Simulation summary

Formula  Space group  System  Functional  Remark  Result
Tl2ClI  -  sheet, +1.5% biaxial strain in its plane  rSCAN  -  strain energy E_s 1.871 meV/atom; avg. in-plane σ_2D (tension > 0) 0.376 N/m
ordered W0.5Mo0.5S2  -  two-dimensional structure, +1% biaxial strain in its plane  DFT (r2SCAN)  -  strain energy E_s 2.969 meV/atom; avg. in-plane σ_2D (tension > 0) 1.765 N/m
ordered W0.75Mo0.25O3  P4, No. 75  +1% uniaxial strain along [001]  DFT (PBEsol)  -  strain energy E_s 0.555 meV/atom; uniaxial tensile stress (negative in compression) 1.526 GPa
Ba2SnTiO6  P4/mmm, No. 123  -1.5% biaxial strain in the (110) plane  rigid-ion Morse (force field)  -  strain energy E_s 4.909 meV/atom; half-trace of the in-plane stress tensor (compression negative) -4.009 GPa
Fe6CoPt  P4/mmm, No. 123  +0.8% biaxial strain in the (100) plane  EAM (force field)  -  strain energy E_s 1.694 meV/atom; half-trace of the in-plane stress tensor (compression negative) 2.902 GPa
Mo2S3Se  P3m1  +1% uniaxial strain along [11-20]  PBE+D3(BJ)  -  strain energy E_s 1.038 meV/atom; uniaxial tensile stress (negative in compression) 1.986 GPa
TiW4  C2/m, No. 12  -1.5% uniaxial strain along [010]  EAM (force field)  -  strain energy E_s 3.934 meV/atom; uniaxial tensile stress (negative in compression) -5.140 GPa
Mn3Ge  Pm-3n  +1% uniaxial strain along [001]  SevenNet-l3i5 (machine-learned potential)  -  strain energy E_s 0.340 meV/atom; uniaxial tensile stress (negative in compression) 0.853 GPa
Sn2GeSiO8  P2/m  -2% biaxial strain in the (001) plane  rigid-ion Morse (force field)  -  strain energy E_s 10.81 meV/atom; half-trace of the in-plane stress tensor (compression negative) -8.506 GPa
NbMoS4  P-3m1, No. 164  +1.6% biaxial strain in the (0001) plane, other dimensions held  r2SCAN+D3(BJ)  -  strain energy E_s 7.564 meV/atom; half-trace of the in-plane stress tensor (compression negative) 4.114 GPa
ordered BaZr0.5Ti0.5O3  P4/mmm, No. 123  +2% biaxial strain in the (100) plane  rigid-ion Morse (force field)  -  strain energy E_s 11.34 meV/atom; half-trace of the in-plane stress tensor (compression negative) 6.380 GPa
SiGe  P63/mmc  -1.2% uniaxial strain along [11-20]  Tersoff (force field)  -  strain energy E_s 1.405 meV/atom; uniaxial tensile stress (negative in compression) -1.744 GPa
CuZr  Cm, No. 8  +2% biaxial strain in the (100) plane  EAM (force field)  doubtful: it relaxed to a cell whose proportions differ from the given one's by over 8%  strain energy E_s 7.225 meV/atom; half-trace of the in-plane stress tensor (compression negative) 3.243 GPa
MAX-phase Ti2CGe  -  -2.25% uniaxial strain along [0001], other dimensions held  DFT (PBEsol)  -  strain energy E_s 7.861 meV/atom; uniaxial tensile stress (negative in compression) -7.603 GPa
tetragonal WSi2  I4/mmm  -2.25% biaxial strain in the (100) plane, other dimensions held  PET-OMat-S (machine-learned potential)  -  strain energy E_s 24.69 meV/atom; half-trace of the in-plane stress tensor (compression negative) -13.58 GPa
ordered Mg0.25Zn0.75O  P3m1, No. 156  +1% biaxial strain in the (0001) plane  rigid-ion Morse (force field)  -  strain energy E_s 1.157 meV/atom; half-trace of the in-plane stress tensor (compression negative) 1.541 GPa